Compound; Case; Functional; Remark; Result
wz-GaN:Zn,Si with 16.7% Zn and 16.7% Si as percentages of all cation sites; (0001) film at 0% biaxial strain, one quasi-random Ga32Zn8Si8N48 cell, uniform polarization reversal through the layered hexagonal structure; HSE06 on r2SCAN+rVV10 geometries; not checked against measurements; ferroelectric switching barrier 569.1 meV per formula unit
Hf₀.₅Zr₀.₅O₂ (polar orthorhombic Pca2₁) doped with Tb on 18.8% of the cation sublattice and charge-balanced by vacancies on 4.69% of O sites; stress-free, one quasi-random Hf13Zr13Tb6O61 cell, uniform polarization reversal with oxygen crossing the cation planes, through Pbcm; HSE06 on r2SCAN+rVV10 geometries; "not checked against measurements; the polar phase is strongly distorted; a more distorted form of the stress-free polar phase is lower"; ferroelectric switching barrier 139.1 meV per formula unit
Hf₀.₅Zr₀.₅O₂ (polar orthorhombic Pca2₁) doped with Tb on 6.25% of the cation sublattice and charge-balanced by vacancies on 1.56% of O sites; stress-free, one quasi-random Hf15Zr15Tb2O63 cell, lowest unconstrained path found for polarization reversal in 32 formula units; r2SCAN+rVV10; not checked against measurements; ferroelectric switching barrier 42.0 meV per formula unit
ZrO₂:(Sr,W) in the polar Pca2₁ phase, on 6.25% and 6.25% of cation sites respectively; stress-free, one quasi-random Zr28Sr2W2O64 cell, uniform polarization reversal through the tetragonal structure; r2SCAN+rVV10; "not checked against measurements; probably an upper bound"; ferroelectric switching barrier 13.4 meV per formula unit
O-deficient orthorhombic Pca2_1 HfO₂ with uncompensated vacancies on 3.12% of the O sites; (001) film at -2% biaxial strain, Hf32O62 cell, uniform polarization reversal through the tetragonal structure; HSE06 on r2SCAN+rVV10 geometries; not checked against measurements; ferroelectric switching barrier 73.6 meV per formula unit
wz-Al₀.₇₅Sc₀.₂₅N with Si and compensating vacancies on 6.25% and 2.08% of the cation lattice sites, respectively; (0001) film at -3% biaxial strain, one quasi-random Al32Sc12Si3N48 cell, uniform polarization reversal through the layered hexagonal structure; DFT (LDA); not checked against measurements; "ferroelectric switching barrier 458.9 meV per formula unit; total energy change on polarization reversal with the dopant configuration frozen -3.3 meV per formula unit; spontaneous polarisation along c, taken as half the switched charge 133.9 μC/cm2"
Hf₀.₅Zr₀.₅O₂:(Y,V) in the polar Pca2₁ phase, on 9.38% and 9.38% of cation sites respectively; stress-free, one quasi-random Hf13Zr13Y3V3O64 cell, uniform polarization reversal with the polar and spacer layers swapping roles; DFT-PBEsol; "not checked against measurements; the polar phase is strongly distorted"; "ferroelectric switching barrier 30.8 meV per formula unit; total energy change on polarization reversal with the dopant configuration frozen 11.0 meV per formula unit; spontaneous polarisation along c, taken as half the switched charge 40.5 μC/cm2"
polar orthorhombic (Pca21) Hf0.5Zr0.5O2 with Al on 3.12% of the cation sites and P on 3.12% of the cation sites; stress-free, one quasi-random Hf15Zr15AlPO64 cell, uniform polarization reversal with oxygen crossing the cation planes, through Pbcm; DFT-PBEsol; not checked against measurements; "ferroelectric switching barrier 156.8 meV per formula unit; total energy change on polarization reversal with the dopant configuration frozen -11.6 meV per formula unit; spontaneous polarisation along c, taken as half the switched charge 75.7 μC/cm2"
Be-doped wurtzite ZnO with Be on 25% of cation sites; (0001) film at -1% biaxial strain, one quasi-random Zn36Be12O48 cell, uniform polarization reversal through the layered hexagonal structure; DFT-r2SCAN; not checked against measurements; "ferroelectric switching barrier 250.2 meV per formula unit; total energy change on polarization reversal with the dopant configuration frozen -3.2 meV per formula unit; spontaneous polarisation along c, taken as half the switched charge 95.9 μC/cm2"
polar orthorhombic (Pca21) HfO2 with Sr on 6.25% of the cation sites and compensating vacancies on 3.12% of the O sites, with the dopants filling adjacent cation planes in turn, normal to the polar phase's c axis; stress-free, Hf30Sr2O62 cell, uniform polarization reversal with the polar and spacer layers swapping roles; DFT-PBEsol; not checked against measurements; "ferroelectric switching barrier 92.2 meV per formula unit; total energy change on polarization reversal with the dopant configuration frozen 55.0 meV per formula unit; spontaneous polarisation along c, taken as half the switched charge 46.7 μC/cm2"
Hf₀.₂₅Zr₀.₇₅O₂ (polar orthorhombic Pca2₁) doped with Y on 12.5% of the cation sublattice and charge-balanced by vacancies on 3.12% of O sites; stress-free, one quasi-random Zr21Hf7Y4O62 cell, uniform polarization reversal through the tetragonal structure; r2SCAN+rVV10; "not checked against measurements; a more distorted form of the stress-free polar phase is lower"; "ferroelectric switching barrier 19.9 meV per formula unit; total energy change on polarization reversal with the dopant configuration frozen -8.2 meV per formula unit; spontaneous polarisation along c, taken as half the switched charge 38.8 μC/cm2"
polar orthorhombic ZrO₂ (space group Pca2_1) with 3.12% of the cations replaced by La and 1.56% of the anions replaced by H; stress-free, one quasi-random Zr31LaO63H cell, uniform polarization reversal with the polar and spacer layers swapping roles; r2SCAN+rVV10; not checked against measurements; "ferroelectric switching barrier 49.1 meV per formula unit; total energy change on polarization reversal with the dopant configuration frozen 14.8 meV per formula unit; spontaneous polarisation along c, taken as half the switched charge 51.7 μC/cm2"
HfO₂ (polar orthorhombic Pca2₁) doped with Sc on 6.25% of the cation sublattice and charge-balanced by vacancies on 1.56% of O sites; (111) film at -2% biaxial strain, one quasi-random Hf30Sc2O63 cell, uniform polarization reversal through the tetragonal structure; DFT-r2SCAN; "not checked against measurements; the tetragonal structure is no minimum here, so the path may pass by others"; "ferroelectric switching barrier 54.4 meV per formula unit; total energy change on polarization reversal with the dopant configuration frozen 2.9 meV per formula unit; spontaneous polarisation along c, taken as half the switched charge 51.9 μC/cm2"
polar orthorhombic (Pca21) HfO2 with Y on 6.25% of the cation sites and compensating vacancies on 1.56% of the O sites; (001) film at +3% biaxial strain, one quasi-random Hf30Y2O63 cell, uniform polarization reversal with oxygen crossing the cation planes, through Pbcm; r2SCAN+rVV10; not checked against measurements; "ferroelectric switching barrier 171.6 meV per formula unit; total energy change on polarization reversal with the dopant configuration frozen 4.5 meV per formula unit; spontaneous polarisation along c, taken as half the switched charge 73.0 μC/cm2"
wz-AlN:Mg,Si with 8.33% Mg and 8.33% Si as percentages of all cation sites; (0001) film at +2% biaxial strain, one quasi-random Al40Mg4Si4N48 cell, uniform polarization reversal through the layered hexagonal structure; r2SCAN+rVV10; not checked against measurements; "ferroelectric switching barrier 276.0 meV per formula unit; total energy change on polarization reversal with the dopant configuration frozen 2.2 meV per formula unit; spontaneous polarisation along c, taken as half the switched charge 125.8 μC/cm2"
polar orthorhombic (Pca21) Hf0.5Zr0.5O2 with uncompensated vacancies on 3.12% of the O sites; (111) film at 0% biaxial strain, one quasi-random Hf16Zr16O62 cell, uniform polarization reversal through the tetragonal structure; DFT-PBEsol; not checked against measurements; "ferroelectric switching barrier 63.5 meV per formula unit; total energy change on polarization reversal with the dopant configuration frozen 0.8 meV per formula unit; spontaneous polarisation along c, taken as half the switched charge 56.5 μC/cm2"
wz-GaN:Be,Sn with 8.33% Be and 8.33% Sn as percentages of all cation sites; stress-free, one quasi-random Ga40Be4Sn4N48 cell, lowest unconstrained path found for polarization reversal in 48 formula units; r2SCAN+rVV10; not checked against measurements; ferroelectric switching barrier 112.8 meV per formula unit
polar orthorhombic (Pca21) HfO2 with Ca on 3.12% of the cation sites and Nb on 6.25% of the cation sites; stress-free, one quasi-random Hf29Nb2CaO64 cell, uniform polarization reversal with the polar and spacer layers swapping roles; DFT (LDA); "not checked against measurements; another path to the same state is lower"; ferroelectric switching barrier 126.8 meV per formula unit
Hf₀.₅Zr₀.₅O₂:(Sr,Ta) in the polar Pca2₁ phase, on 3.12% and 6.25% of cation sites respectively; stress-free, one quasi-random Zr15Hf14Ta2SrO64 cell, uniform polarization reversal through the tetragonal structure; DFT-r2SCAN; not checked against measurements; "ferroelectric switching barrier 50.8 meV per formula unit; total energy change on polarization reversal with the dopant configuration frozen -6.3 meV per formula unit; spontaneous polarisation along c, taken as half the switched charge 51.7 μC/cm2"
P-doped wurtzite GaN (2.08% anion substitution); stress-free, Ga48PN47 cell, lowest unconstrained path found for polarization reversal in 48 formula units; r2SCAN+rVV10; not checked against measurements; ferroelectric switching barrier 117.0 meV per formula unit
polar orthorhombic (Pca21) ZrO2 with Y on 6.25% of the cation sites and Nb on 6.25% of the cation sites; (001) film at +2% biaxial strain, one quasi-random Zr28Y2Nb2O64 cell, uniform polarization reversal through the tetragonal structure; r2SCAN+rVV10; "not checked against measurements; the path passes a structure below both polar states; the band's highest image may be no saddle; the tetragonal structure is no minimum here, so the path may pass by others"; ferroelectric switching barrier 23.4 meV per formula unit
polar orthorhombic Hf₀.₇₅Zr₀.₂₅O₂ (space group 29) with a cation-site Ti fraction of 3.12%; stress-free, one quasi-random Hf23Zr8TiO64 cell, lowest unconstrained path found for polarization reversal in 32 formula units; DFT-PBEsol; not checked against measurements; ferroelectric switching barrier 56.4 meV per formula unit
wz-ZnO:Na,Al with 4.17% Na and 4.17% Al as percentages of all cation sites; stress-free, one quasi-random Zn44Na2Al2O48 cell, uniform polarization reversal through the layered hexagonal structure; DFT-PBEsol; not checked against measurements; "ferroelectric switching barrier 108.1 meV per formula unit; total energy change on polarization reversal with the dopant configuration frozen 1.5 meV per formula unit; spontaneous polarisation along c, taken as half the switched charge 85.2 μC/cm2"
ZrO₂ (polar orthorhombic Pca2₁) doped with Zn on 3.12% of the cation sublattice and charge-balanced by vacancies on 1.56% of O sites; (001) film at 0% biaxial strain, one quasi-random Zr31ZnO63 cell, uniform polarization reversal through the tetragonal structure; HSE06 on r2SCAN+rVV10 geometries; not checked against measurements; ferroelectric switching barrier 29.8 meV per formula unit
HfO₂:(Sr,Ta) in the polar Pca2₁ phase, on 6.25% and 12.5% of cation sites respectively; stress-free, one quasi-random Hf26Ta4Sr2O64 cell, uniform polarization reversal with the polar and spacer layers swapping roles; DFT-r2SCAN; not checked against measurements; "ferroelectric switching barrier 26.9 meV per formula unit; total energy change on polarization reversal with the dopant configuration frozen 4.7 meV per formula unit; spontaneous polarisation along c, taken as half the switched charge 48.1 μC/cm2"
polar orthorhombic (Pca21) Hf0.25Zr0.75O2 with La on 12.5% of the cation sites and compensating vacancies on 3.12% of the O sites; stress-free, one quasi-random Zr21Hf7La4O62 cell, lowest unconstrained path found for polarization reversal in 32 formula units; DFT (LDA); "not checked against measurements; the polar phase is strongly distorted"; ferroelectric switching barrier 66.0 meV per formula unit
ZrO₂ (polar orthorhombic Pca2₁) doped with Tm on 6.25% of the cation sublattice and charge-balanced by vacancies on 1.56% of O sites; stress-free, one quasi-random Zr30Tm2O63 cell, uniform polarization reversal with oxygen crossing the cation planes, through Pbcm; HSE06 on r2SCAN+rVV10 geometries; not checked against measurements; ferroelectric switching barrier 166.3 meV per formula unit
Hf₀.₅Zr₀.₅O₂ (polar orthorhombic Pca2₁) doped with Ba on 3.12% of the cation sublattice and charge-balanced by vacancies on 1.56% of O sites; (001) film at -3% biaxial strain, one quasi-random Zr16Hf15BaO63 cell, uniform polarization reversal with the polar and spacer layers swapping roles; DFT (LDA); not checked against measurements; "ferroelectric switching barrier 74.8 meV per formula unit; total energy change on polarization reversal with the dopant configuration frozen 42.0 meV per formula unit; spontaneous polarisation along c, taken as half the switched charge 59.7 μC/cm2"
wurtzite ZnO with Co on 4.17% of the cation sites; stress-free, one quasi-random Zn46Co2O48 cell, uniform polarization reversal through the layered hexagonal structure; r2SCAN+rVV10; "not checked against measurements; a structure has almost no gap, so the k-mesh may be too coarse"; "ferroelectric switching barrier 107.9 meV per formula unit; total energy change on polarization reversal with the dopant configuration frozen 0.0 meV per formula unit"
ZrO₂ (polar orthorhombic Pca2₁) doped with Mg on 6.25% of the cation sublattice and charge-balanced by vacancies on 3.12% of O sites; (001) film at 0% biaxial strain, one quasi-random Zr30Mg2O62 cell, uniform polarization reversal with oxygen crossing the cation planes, through Pbcm; DFT-r2SCAN; "not checked against measurements; the polar phase is strongly distorted; includes an atom's hop to another site"; "ferroelectric switching barrier 143.5 meV per formula unit; total energy change on polarization reversal with the dopant configuration frozen 20.6 meV per formula unit; spontaneous polarisation along c, taken as half the switched charge 72.8 μC/cm2"
HfO₂:(Si,Sn) in the polar Pca2₁ phase, on 3.12% and 3.12% of cation sites respectively; stress-free, one quasi-random Hf30SiSnO64 cell, uniform polarization reversal with oxygen crossing the cation planes, through Pbcm; DFT-r2SCAN; not checked against measurements; "ferroelectric switching barrier 192.9 meV per formula unit; total energy change on polarization reversal with the dopant configuration frozen 1.8 meV per formula unit; spontaneous polarisation along c, taken as half the switched charge 76.6 μC/cm2"
ZrO₂ (polar orthorhombic Pca2₁) doped with La on 6.25% of the cation sublattice and charge-balanced by vacancies on 1.56% of O sites; (001) film at -1% biaxial strain, one quasi-random Zr30La2O63 cell, lowest unconstrained path found for polarization reversal in 32 formula units; DFT-PBEsol; not checked against measurements; ferroelectric switching barrier 28.8 meV per formula unit